LAK on r²SCAN geometries run on amorphous InGaZnO4, O atom (bonded to 3 In and 1 Ga; 3.69 Å from the defect) at interstitial H (charge +1; as a hydroxyl; nearest metals Ga at 2.5 Å, In at 2.6 Å, In at 2.7 Å, In at 2.9 Å and Ga at 2.9 Å) (remark: such values missed their lab check; a learned potential made the glass; includes a lasting rearrangement of the glass) finished: quadrupole coupling C_Q of ¹⁷O = 2.54 MHz
r2SCAN run on potassium interstitial in amorphous TiSi₂O₆, net charge +1, mean of per-cell minimum-energy sites (remark: this method missed its lab check; a learned potential made the glass) finished: distance from K to its nearest atom = 2.79 Å
CCSD(T)//ωB97X-D3(BJ) run on gas-phase electron–ClF₂ collision process yielding the ClF⁺ fragment ion, a neutral F atom and 2 free electrons (remark: not checked against measurements) finished: thermochemical threshold energy at 0 K = 13.18 eV
RPBE-D3//r²SCAN+rVV10 run on MeSH adsorbed on Si(100)-(2×1), with one H on each dimer atom, coverage 0.85 per nm², intact (remark: not checked against measurements) finished: adsorption energy (negative if bound) = -0.25 eV
r²SCAN+rVV10 run on amorphous SiBCN (hydrogen content 8 at.%, cell composition Si₂₈B₂₄N₅₄C₈H₁₀), reaction Si-C + NH3 → Si-NH2 + H-C of one molecule with one Si-C bond, once the molecule has reacted with one 1.81 Å bond taken as typical, where the attacked silicon was bonded to 2 N and 2 C and the departing carbon to 2 B and 2 Si, making angles of 81°, 104° and 132° with the bond (remark: the glass is a bond-switching model; other bonds change too; the attacked bond doesn't fully break) finished: Bader charge of the attacked Si = 2.97 e, Bader charge of the leaving C = -2.27 e, Bader charge of the molecule's N = -1.50 e, Bader charge of the transferred H = 0.11 e
transition-state theory on optB88-vdW//r²SCAN+rVV10 run on a-SiO₂ slab with 4.1 surface OH per nm², reaction [CHO2]* + Ru(EtCp)2 → EtCp* + [CHO2]Ru(EtCp) (Ru(EtCp)2 = bis(ethylcyclopentadienyl)ruthenium) at a full inhibitor layer of HCOOH (bound by HCOOH + OH* → CHO2* + H2O; 4.1 per nm²), 10 Pa gas pressure, 1.45 nm² cell (remark: not checked against measurements; from a constrained structure, not a true saddle; one patch of a glass that a learned potential made; the slab has a lower form; with estimated vibrations) finished: log10 of the net rate per site in s⁻¹, ignoring competing reactions (150 °C) = -30.0, log10 of the net rate per site in s⁻¹, ignoring competing reactions (250 °C) = -24.9, log10 of the net rate per site in s⁻¹, ignoring competing reactions (350 °C) = -21.4
transition-state theory on rev-vdW-DF2//r²SCAN+rVV10 run on amorphous Si2N2O with 1.7 NH2, 3.4 OH and 3.4 NH per nm², reaction O-H* + HfCp(NMe2)3 → O-Hf(NMe2)3* + CpH (HfCp(NMe2)3 = (cyclopentadienyl)tris(dimethylamido)hafnium), 1.18 nm² cell, gas at 10 Pa (remark: this method missed its lab check on sticking probabilities; its edge-sharing tetrahedra may be unusually reactive; one patch of a glass that a learned potential made; the slab has a lower form; with estimated vibrations) finished: log10 of the net rate per site in s⁻¹, ignoring competing reactions (150 °C) = -4.4, log10 of the net rate per site in s⁻¹, ignoring competing reactions (250 °C) = -4.2, log10 of the net rate per site in s⁻¹, ignoring competing reactions (350 °C) = -4.0, log10 of the net rate per site in s⁻¹, ignoring competing reactions (450 °C) = -3.8
PBE0-D3(BJ)//ωB97X-D3(BJ) run on gas-phase dissociation Si2H5(NiPr2) → SiH3SiH2N(CH(CH3)2)CHCH3 + CH3, parent molecule: (diisopropylamino)disilane (remark: not checked against measurements) finished: bond dissociation energy at 0 K = 3.25 eV
rev-vdW-DF2 on r²SCAN+rVV10 geometries run on phosphosilicate glass with one P to eight Si (modelled as Si32P4O74), reaction Si-O + H2 → Si-H + H-O of one molecule with one Si-O bond, at one 1.63 Å bond picked as typical, with the attacked Si bonded to 4 O, and the leaving O to 2 Si at an angle of 130° to the bond (remark: the same calculation in r2SCAN+rVV10 missed its lab check on reaction energies; the glass is a bond-switching model) finished: reaction energy (from the free gas and the empty glass, negative if favourable) = 1.31 eV
ωB97M-V/C-PCM//B3LYP-D4 run on the aqueous reaction HF + SiH(OH)(GeH3)(SiH3) → SiF(OH)(GeH3)(SiH3) + H2, undissociated molecules at 1 mol/L in pure water, no explicit solvent (remark: checked against only a few measurements) finished: Gibbs energy of reaction at 25 °C = -113.2 kJ/mol
harmonic transition-state theory on optB88-vdW//rev-vdW-DF2 run on cyclo[CH(O)CHCHCHCHCH](ad) → C₆H₆(ad) + O(ad) on rhodium (111) (remark: the same calculation in rev-vdW-DF2 missed its lab check on barriers) finished: log10 of the forward rate constant in s⁻¹ (200 °C) = 5.9, log10 of the forward rate constant in s⁻¹ (300 °C) = 7.2, log10 of the forward rate constant in s⁻¹ (400 °C) = 8.1, log10 of the backward rate constant in s⁻¹ (300 °C, per site at unit coverages) = -1.8
PBEsol ΔSCF on r²SCAN+rVV10 geometries run on clean (0001) face of Al₂O₃ in the alpha phase, surface Al atom (bonded to H and 3 O; 0.7 Å above the adsorbate-free surface's top heavy atom) beside reacted SiH2I2 (split into SiH (on O), H (on Al) and 2 × I (on Al)), surface coverage 0.73 nm⁻² (remark: its lab check passed, but had no case like this; other products may be lower) finished: core-level Al 2p3/2 binding-energy shift (relative to the substrate's own line) = -0.81 eV
r²SCAN+rVV10 run on amorphous ZrO2, reaction Zr-O + NH3 → Zr-NH2 + H-O of one molecule with one Zr-O bond, at one 2.02 Å bond picked as typical, with the attacked Zr bonded to 7 O, and the leaving O to 3 Zr at angles of 107° and 145° to the bond (remark: barely checked against measurements; a learned potential made the glass; other bonds change too; probably about 0.2 eV too low, to judge by coupled cluster on molecules; the search is unsure in glasses with a metal; includes the molecule's move from another atom, where it may react more easily; the attacked bond doesn't fully break) finished: activation barrier (from the molecule's lowest state beside the bond) = 1.01 eV
HSE06 on r²SCAN geometries run on a-InZnO (In:Zn = 1:3), O atom (bonded to 4 Zn; 2.95 Å from the defect) at an O vacancy holding one H (charge +1; as H on metal; the missing O was bonded to 1 In and 3 Zn; nearest metals Zn at 1.9 Å, Zn at 2.0 Å, In at 2.3 Å, Zn at 2.4 Å and Zn at 3.1 Å) (remark: such values missed their lab check; a learned potential made the glass) finished: quadrupole coupling C_Q of ¹⁷O = -1.90 MHz
r2SCAN run on bixbyite In2O3 (space group Ia-3), interstitial H next to interstitial O, charge -1, C3 symmetry, atom: the defect's H, with 1 O as neighbours finished: on-site force constant (stiffest axis, with all other atoms held) = 47.7 eV/Å², on-site force constant (middle axis, with all other atoms held) = 2.83 eV/Å², on-site force constant (softest axis, with all other atoms held) = 2.74 eV/Å², harmonic zero-point energy with H less that with D = 94 meV
transition-state theory on HSE06-D3(BJ)//r²SCAN+rVV10 run on Si(001)-(2×1)-H surface, one P atom located just below the surface reaction site, reaction PH3(g) + H* → PH2* + H2(g) (exchange with a surface group; the two bonds swap partners) at a surface Si atom, 2.36 nm² surface cell (remark: not checked against measurements; its electronic state is in doubt) finished: log10 of the rate constant of crossing the barrier in s⁻¹ (from the adsorbed state, 800 °C) = 3.4
ωB97M-V//ωB97X-D3(BJ) run on the gas-phase dissociative electron attachment e⁻ + AlMe2(CH2SiMe3) → AlMe2 + CH2SiMe3⁻ (remark: not checked against measurements) finished: thermochemical threshold energy at 0 K = 2.84 eV
PBEsol ΔSCF on r²SCAN geometries run on Pt(111)/amorphous ZrO₂/Pt(111) stack, Zr atom (bonded to 4 O at 1.93 to 2.14 Å and 2 Pt at 2.78 to 2.93 Å; 2.3 Å into the amorphous ZrO2 from the electrode's outer plane) in a stack (remark: atoms' shifts narrowly missed their lab check; one small model of the interface; the shift's zero is unsure by a few tenths of an eV) finished: core-level Zr 3d binding-energy shift (relative to the mean line 3 to 5.5 Å from the metal in the amorphous ZrO2) = -0.62 eV, initial-state part of the Zr 3d shift (relative to the mean line 3 to 5.5 Å from the metal in the amorphous ZrO2) = -0.27 eV, final-state (screening) part of the Zr 3d shift (relative to the mean line 3 to 5.5 Å from the metal in the amorphous ZrO2) = -0.35 eV
PBE0-D3(BJ)//ωB97X-D3(BJ) run on intermediate of the gas-phase ligand exchange Ni(CH2CHCH2)Cp + AlH(CH3)2 → NiHCp + Al(CH2CHCH2)(CH3)2, singlet, with both the reactant and the product bonds (remark: not checked against measurements) finished: enthalpy at 298 K relative to the separated reactants = -89.3 kJ/mol
LAK + defect scattering theory run on VSi2 (space group P6222), interstitial Cl (remark: not checked against measurements; only the initial slope, as a whole at.% may add far less) finished: residual resistivity in the dilute limit (averaged over directions) = 99.9 μΩ cm per at.%
ωB97X-D3(BJ) run on gaseous W(CO)4⁻, doublet, anion of: tetracarbonyltungsten finished: zero-point energy = 0.878 eV
rev-vdW-DF2 run on reaction Al(N(CH3)2)(EtCp)* → Al(EtCp)* + N(CH3)2* on Al-terminated RuAl(100) (remark: this method puts whole depositions too far uphill) finished: reaction energy (each species adsorbed separately) = 0.90 eV
r²SCAN+rVV10 run on Gd-doped layered hexagonal Ga₀.₇₅Sc₀.₂₅N (8.33% of cation sites, layers held flat), cell and ions relaxed to zero stress, single Ga₃₂Sc₁₂Gd₄N₄₈ SQS cell finished: volume per cation site = 24.22 Å³, c/a ratio = 1.331
HSE06 run on 3C-SiC (space group F-43m), Cr-for-Si substitution (CrSi), charge-neutral, N↑ − N↓ = 2 (remark: from a small supercell, whose images affect the defect strongly) finished: on-site force constant of Cr (in any direction) = 22.4 eV/Å²